First-principles data

Crystal	System	Functional	Remark	Activation energy relative to the separately adsorbed reactants [eV]
MoF5 + Zn → MoF4 + ZnF reaction with all species adsorbed on Mo(110)	-	optB88-vdW//rev-vdW-DF2	the same calculation in rev-vdW-DF2 missed its lab check; only an estimate, as no saddle converged	0.33
reaction Ru(C6H6)(chd)* + O* → Ru(chd)* + cyclo[CH(O)CHCHCHCHCH]* on Ru(0001)	chd: 1,3-cyclohexadiene	optB88-vdW//rev-vdW-DF2	the same calculation in rev-vdW-DF2 missed its lab check; the path may rise further; only an estimate, as no saddle converged	1.21
the reaction acac* + O* → CH3C(O)CHC(CH2)O* + OH* on Rh(211)	acac: acetylacetonate	RPBE//rev-vdW-DF2	a lower path, on which other bonds change too, may exist; the barrier may be too low, as DFT didn't follow the whole path	1.20